Computed values

Task: estimate the r2SCAN+rVV10 result for C8H6AgN3O2 (space group P21/c).
Answer: bulk over shear modulus 3.31, longitudinal sound speed 3.23 km/s, transverse sound speed 1.50 km/s, mean sound speed 1.69 km/s, Debye temperature 233 K and minimum lattice thermal conductivity 0.74 W/(m K)

Task: estimate the r2SCAN meta-GGA result for AlAuC₂Sc₄ (space group P6̄m2) (remark: metallic, and in good metals electrons carry most of the heat).
Answer: bulk over shear modulus 1.96, longitudinal sound speed 5.70 km/s, transverse sound speed 3.14 km/s, mean sound speed 3.50 km/s, Debye temperature 404 K and minimum lattice thermal conductivity 1.0 W/(m K)

Q: What does r2SCAN meta-GGA give for La₃S₈Y₅ (space group R3̄m) (remark: metallic, and in good metals electrons carry most of the heat)?
A: The bulk over shear modulus is 2.08, the longitudinal sound speed is 5.46 km/s, the transverse sound speed is 2.96 km/s, the mean sound speed is 3.30 km/s, the Debye temperature is 347 K and the minimum lattice thermal conductivity is 0.79 W/(m K).

Q: What does r2SCAN meta-GGA give for GaSr₅Zn₂ (space group I4/mcm) (remark: metallic, and in good metals electrons carry most of the heat)?
A: The bulk over shear modulus is 1.70, the longitudinal sound speed is 3.37 km/s, the transverse sound speed is 1.94 km/s, the mean sound speed is 2.15 km/s, the Debye temperature is 195 K and the minimum lattice thermal conductivity is 0.37 W/(m K).

Task: estimate the r2SCAN meta-GGA result for Al₆PtY (space group P4/mmm) (remark: metallic, and in good metals electrons carry most of the heat).
Answer: bulk over shear modulus 1.86, longitudinal sound speed 5.87 km/s, transverse sound speed 3.28 km/s, mean sound speed 3.65 km/s, Debye temperature 409 K and minimum lattice thermal conductivity 0.98 W/(m K)

Task: estimate the r2SCAN meta-GGA result for Zr4O5N2 (space group I4cm).
Answer: bulk over shear modulus 1.98, longitudinal sound speed 7.99 km/s, transverse sound speed 4.39 km/s, mean sound speed 4.90 km/s, Debye temperature 637 K and minimum lattice thermal conductivity 1.8 W/(m K)

Q: What does r2SCAN meta-GGA give for PtSi₆₄ (space group R3̄m)?
A: The bulk over shear modulus is 1.46, the longitudinal sound speed is 8.56 km/s, the transverse sound speed is 5.13 km/s, the mean sound speed is 5.67 km/s, the Debye temperature is 621 K and the minimum lattice thermal conductivity is 1.4 W/(m K).

Q: What does r2SCAN+U give for AuO₆V₂ (space group P1̄)?
A: The bulk over shear modulus is 2.12, the longitudinal sound speed is 3.62 km/s, the transverse sound speed is 1.95 km/s, the mean sound speed is 2.17 km/s, the Debye temperature is 271 K and the minimum lattice thermal conductivity is 0.73 W/(m K).